SevenNet-l3i5 (machine-learned potential) run on ordered Ge0.2Si0.8 in C2/m, under uniaxial strain of +1% in the [010] direction finished: strain energy = 0.785 meV/atom, uniaxial stress (tension positive) = 1.194 GPa
DFT (PBEsol) run on W3Ge2Si4 in Fmm2, -0.8% (010) biaxial strain finished: strain energy = 3.239 meV/atom, avg. in-plane stress (+ = tension) = -4.661 GPa
r2SCAN+D3(BJ)-ATM run on tetragonal KNbO3, under uniaxial strain of -0.75% in the [110] direction finished: strain energy = 0.600 meV/atom, uniaxial stress (tension positive) = -1.991 GPa
DFT (PBEsol) run on ordered In0.5Al0.5As0.5P0.5 in Pmm2, under uniaxial strain of -1% in the [100] direction finished: strain energy = 0.729 meV/atom, uniaxial stress (tension positive) = -0.969 GPa
PET-MAD-S 1.6 (machine-learned potential) run on ordered Sn0.3125Ge0.0625Si0.625 in P2, (100)-plane biaxial strain: +2%, cell clamped out of plane finished: strain energy = 8.927 meV/atom, avg. in-plane stress (+ = tension) = 2.796 GPa
DFT (PBEsol) run on strontium calcium fluoride Sr2CaF6 in Immm, +3.6% (001) biaxial strain finished: strain energy = 14.77 meV/atom, avg. in-plane stress (+ = tension) = 4.182 GPa
LDA+U run on ordered Cd0.5Zn0.5Se0.5S0.5 in Pmm2, (001)-plane biaxial strain: -3%, cell clamped out of plane finished: strain energy = 20.03 meV/atom, avg. in-plane stress (+ = tension) = -5.028 GPa
PET-OMAD-S (machine-learned potential) run on monoclinic CoGe, +1.2% (001) biaxial strain finished: strain energy = 3.580 meV/atom, avg. in-plane stress (+ = tension) = 3.607 GPa
r2SCAN meta-GGA run on Co3Cu3Cd2N2 in P-4m2, +0.8% biaxial strain in the (001) plane (remark: doubtful) finished: strain energy = 1.318 meV/atom, avg. in-plane stress (+ = tension) = 2.282 GPa
PET-MAD-S 1.6 (machine-learned potential) run on ordered PbGe0.5Si0.5O4 in Cmm2, +1% (010) biaxial strain finished: strain energy = 3.333 meV/atom, avg. in-plane stress (+ = tension) = 4.789 GPa
Tersoff (force field) run on ordered Si0.5Ge0.5 in P2_1/m, (001)-plane biaxial strain: +2.4%, cell clamped out of plane finished: strain energy = 15.44 meV/atom, avg. in-plane stress (+ = tension) = 4.602 GPa
MACE-MPA-0 (machine-learned potential) run on Co3Ag2Cu intermetallic in P3m1, +1.6% (0001) biaxial strain finished: strain energy = 6.129 meV/atom, avg. in-plane stress (+ = tension) = 4.268 GPa
LAK run on lead tin oxide PbSnO2, ultrathin sheet, +1% equibiaxial in-plane strain finished: strain energy = 0.787 meV/atom, average in-plane stress (tensile positive) = 0.648 N/m
DFT (PBEsol) run on BiSbSe2Te, ultrathin sheet, -1% equibiaxial in-plane strain finished: strain energy = 1.830 meV/atom, average in-plane stress (tensile positive) = -0.881 N/m
PET-OMat-S (machine-learned potential) run on L12 PdAu3, ε = +3% along [001], all other strain components zero finished: strain energy = 7.162 meV/atom, uniaxial stress (tension positive) = 4.329 GPa
MACE-MPA-0 (machine-learned potential) run on ordered W0.5Mo0.5S2, ultrathin sheet, uniaxial Δa/a0 = +2%, with a the shortest lattice vector finished: strain energy = 5.086 meV/atom, in-plane uniaxial stress (+ tensile, − compressive) = 2.701 N/m
SevenNet-l3i5 (machine-learned potential) run on MnFePtNi in Pmmm, +0.8% uniaxial strain along [100] finished: strain energy = 0.403 meV/atom, uniaxial stress (tension positive) = 1.292 GPa
PBE+D3(BJ) run on TiPBr in P3m1, -1.5% biaxial strain in the (0001) plane finished: strain energy = 4.403 meV/atom, avg. in-plane stress (+ = tension) = -2.130 GPa
PET-OMAD-S (machine-learned potential) run on TaNbCN in P3m1, -2.4% (0001) biaxial strain finished: strain energy = 12.03 meV/atom, avg. in-plane stress (+ = tension) = -6.028 GPa
MACE-MPA-0 (machine-learned potential) run on La2Mn3Ir3Ge4 in P2/m, +1.5% biaxial strain in the (001) plane finished: strain energy = 4.229 meV/atom, avg. in-plane stress (+ = tension) = 2.459 GPa
rev-vdW-DF2 run on ordered MoS1.5Se0.5 in P2_1/m, +1.2% (001) biaxial strain finished: strain energy = 3.892 meV/atom, avg. in-plane stress (+ = tension) = 2.939 GPa
r2SCAN meta-GGA run on ordered W0.25Mo0.75 in Cmmm, under uniaxial strain of -4.5% in the [010] direction (remark: doubtful) finished: strain energy = 31.46 meV/atom
rigid-ion Morse (force field) run on Mg2SiO4 in P-3m1, ε = +2% along [0001], all other strain components zero finished: strain energy = 4.252 meV/atom, uniaxial stress (tension positive) = 6.232 GPa
PET-OMat-S (machine-learned potential) run on Fe4Co2PtNi intermetallic in C2/m, -1% (001) biaxial strain finished: strain energy = 2.575 meV/atom, avg. in-plane stress (+ = tension) = -3.562 GPa
PBE+D3 run on Mg3ZnO4 in Pm-3m, +1% uniaxial strain along [110], other dimensions held finished: strain energy = 0.937 meV/atom, uniaxial stress (tension positive) = 3.006 GPa
PET-OMat-S (machine-learned potential) run on Si4C3Ge in Cm, +1.2% shear strain between [100] and [010] finished: strain energy = 0.617 meV/atom, shear stress = 1.233 GPa
DFT (PBEsol) run on tetragonal PbTiO3 in P4mm, +1.6% biaxial strain in the (001) plane, other dimensions held finished: strain energy = 6.184 meV/atom, avg. in-plane stress (+ = tension) = 5.137 GPa
MACE-MPA-0 (machine-learned potential) run on strontium titanium tin oxide Sr3Ti2SnO9 in P4/mmm, under uniaxial strain of +2.4% in the [100] direction finished: strain energy = 5.312 meV/atom, uniaxial stress (tension positive) = 5.370 GPa
MACE-MPA-0 (machine-learned potential) run on PtNi3GeSi3 in Pm, ε = +2.4% along [010], all other strain components zero finished: strain energy = 3.953 meV/atom, uniaxial stress (tension positive) = 3.872 GPa
DFT (PBE) run on AgCuGa2Se4 in I-4, -2% biaxial strain in the (001) plane finished: strain energy = 4.019 meV/atom, avg. in-plane stress (+ = tension) = -1.340 GPa
PET-OMat-S (machine-learned potential) run on rocksalt HfC in Fm-3m, -3% (001) biaxial strain finished: strain energy = 43.09 meV/atom, avg. in-plane stress (+ = tension) = -20.05 GPa
MACE-MPA-0 (machine-learned potential) run on NbSe2, sheet, +1% uniaxial strain in its plane, at right angles to a shortest lattice vector finished: strain energy = 0.737 meV/atom, in-plane uniaxial stress (+ tensile, − compressive) = 0.669 N/m